[optB88-vdW//r2SCAN+rVV10] clean tungsten (110) surface, inhibitor layer of HCOOH (bound by HCOOH → CHO2* + ½ H2), 1.48 nm² cell (remark: r2SCAN+rVV10 missed its lab check on layers' densities and losses): reaction energy per added molecule (from 4.7 to 6.1 per nm²) = -2.47 eV, reaction energy per added molecule (from 6.1 to 6.7 per nm²) = -2.01 eV
[HSE06+D3(BJ)] Mo vacancy near the interface of h-BN on monolayer MoS2, 3.1 Å into the monolayer MoS2 from interface 2, at a site bonded to 6 S (remark: one site in one model; the carrier is trapped on other atoms nearby; not converged with the cell's size; a broken-symmetry spin state; this method missed its lab check): transition level above valence band of h-BN (0/-1) = 1.34 eV, transition level below conduction band of h-BN (0/-1) = 4.19 eV, transition level above valence band of monolayer MoS2 (-1/-2) = 1.66 eV, transition level below conduction band of monolayer MoS2 (-1/-2) = 0.46 eV, transition level above valence band of h-BN (-1/-2) = 2.07 eV, transition level below conduction band of h-BN (-1/-2) = 3.46 eV
[PBE0-D3(BJ)//ωB97X-D3(BJ)] gaseous Ir(iPr-amd)(CO), name: carbonyl(N,N'-diisopropylacetamidinato)iridium (remark: not checked against measurements): vertical ionization energy = 6.75 eV, adiabatic ionization energy = 6.52 eV, vertical electron affinity = 0.78 eV, adiabatic electron affinity = 1.20 eV, anion vertical detachment energy = 1.68 eV
[HSE] La,Gd-codoped polar orthorhombic (Pca2_1) Hf0.5Zr0.5O2 with La on 3.12% and Gd on 3.12% of the cation sites and compensating vacancies on 1.56% of the O sites, stress-free, one quasi-random Hf15Zr15LaGdO63 cell, single domain, axis 1 the long one and 3 along the polarization as counted from fluorite (remark: not checked against measurements): piezoelectric constant e33 = -1.38 C/m², piezoelectric constant e31 = -1.74 C/m², piezoelectric constant e32 = -1.66 C/m², piezoelectric constant e15 = -0.29 C/m², piezoelectric constant e24 = 0.55 C/m²
[transition-state theory on HSE06-D3(BJ)//r2SCAN+rVV10] amorphous SiO2 with 4.1 OH per 100 Å² of surface, reaction O-H* + Hf(OtBu)4 → O-Hf(OtBu)3* + tBuOH (Hf(OtBu)4 = tetrakis(tert-butoxo)hafnium) at a full inhibitor layer of butylphosphonic acid (bound by BuPO3H2 + OH* → PC4H10O3* + H2O; 3.4 per nm²), less one molecule per cell,, 1.45 nm² cell, gas at 10 Pa (remark: not checked against measurements; from a constrained structure, not a true saddle; one patch of a glass that a learned potential made; the separated products may be too high; the slab has a lower form; with estimated vibrations): log10 of the net rate per site in s⁻¹, ignoring competing reactions (150 °C) = -20.8, log10 of the net rate per site in s⁻¹, ignoring competing reactions (250 °C) = -18.5, log10 of the net rate per site in s⁻¹, ignoring competing reactions (350 °C) = -16.8
[r²SCAN] amorphous ternary oxide containing indium and zinc in a mole ratio of 5 to 1, In atom (bonded to 5 O and 1 H; to 5 O without the defect; 2.16 Å from the defect) at interstitial H (charge -1; as H on metal; nearest metals In at 1.9 Å, In at 2.0 Å, In at 2.2 Å, In at 3.2 Å and Zn at 3.3 Å) (remark: such values missed their lab check, which had only other elements; a learned potential made the glass; usually not the lowest form at this charge): quadrupole coupling C_Q of ¹¹⁵In = 245 MHz, field-gradient asymmetry η = 0.32
[RPBE] Bi at the Cu(111)/β-Si3N4(0001) coincidence interface, one solute atom per 0.50 nm², matched at 9:1 surface cells, rotated by 0°, Si3N4 strained by -0.3% and -0.3% (remark: the same calculation in r2SCAN missed its lab check; an idealized interface, with no sites tried inside the Si3N4; the conductor would break within itself first; the fracture surfaces are metastable): Rice-Wang change in the work of separation per solute atom (negative if embrittling) (solute on the Cu fracture surface) = -1.58 eV
[LAK + Landauer transport] the Σ3 (44-5)/(-2-27)[1-10] asymmetric tilt grain boundary in CsCl-type RuAl (remark: the same calculation in r2SCAN missed its lab check on pure metals' clean boundaries): specific resistance = 1.66 fΩ m², mean electron reflection probability (incident from the (44-5) grain) = 70.0 %, mean electron reflection probability (incident from the (-2-27) grain) = 68.4 %, Landauer conductance per area = 0.4169 ×10¹⁵ S/m²
[HSE06-D3(BJ)//r2SCAN+rVV10] amorphous-phase GaF3, reaction Ga* + 3 F* + 2 CH4(g) → Ga vacancy + GaF(CH3)2(g) + 2 HF(g) at a top Ga atom (originally bonded to 5 F), 1.39 nm² cell (remark: r2SCAN+rVV10 missed its lab check on which materials etch; one site of one small amorphous model): overall reaction energy per atom removed = 4.19 eV
[BEEF-vdW on rescaled rev-vdW-DF2 geometries] ferromagnetic Co(0001) slab with one Zn-for-Co substitution 4.0 Å below the surface (remark: the same calculation in rev-vdW-DF2 missed its lab check on pure metals): substitution energy (Zn taken from solid Zn, Co returned to ferromagnetic solid Co) = 0.21 eV
[r2SCAN with HSE06 band edges + a hydrogenic model with r2SCAN's band mass] anatase titanium(IV) oxide, phosphorus dopant on a titanium site (PTi), in the growth that favours it most, with chemical potentials relative to the elements of 0 eV for P and -3.21 eV for Ti (remark: not checked against measurements): formation energy with Fermi level at valence band top (charge 0) = 2.27 eV
[rev-vdW-DF2] adsorbed TaNBr species on the N-terminated (10-11) facet of ε-phase TaN (remark: this method missed its lab check): formation energy (against Ta(s), HBr(g), NH3(g) and H2(g)) = -3.08 eV
[r2SCAN-D4//ωB97X-D3(BJ)] dissociative attachment process e + WF(OH) → F + W(OH)⁻ in the gas phase (remark: not checked against measurements; a ground state's spin is unsure): thermochemical threshold energy at 0 K = 5.34 eV
[scalar-relativistic ωB97M-V] two-atom system of uncharged W and Hg in free space, lowest electronic state found, relative to the separate atoms (remark: not checked against measurements): interaction energy (1 Å apart) = 328.2 eV, interaction energy (1.1 Å apart) = 206.9 eV
[B2GP-PLYP-D3(BJ)//ωB97X-D3(BJ)] gaseous SiH3(tBu), name: (tert-butyl)silane (remark: not checked against measurements): vertical ionization energy = 9.94 eV, adiabatic ionization energy = 8.95 eV
[PBE0-D3(BJ)//ωB97X-D3(BJ)] gas-phase dissociative electron attachment e⁻ + SbH(NHMe)2 → Sb(NHMe)2 + H⁻ (remark: not checked against measurements): thermochemical threshold energy at 0 K = 2.06 eV